NbW (No. 221) was studied in r2SCAN, where its ρ(300 K) equals 5 μΩ·cm. Within r2SCAN, CaCuAl (P4/nmm) (on the lattice of CaPtAl) is found to have a ρ(300 K) of 13 μΩ·cm.